NaAgHgCl4 in Imma / r2SCAN+rVV10 / η of the EFG at Ag: 0.14
CoRuIr2O8 in Cmmm / r2SCAN+U / η of the EFG at Ru: 0.33
Hg4SiSe6 in Cc / r2SCAN+rVV10 / η of the EFG at Si: 0.16
K2Tl2OsO6 in C2/m / DFT (r2SCAN) / η of the EFG at Tl: 0.30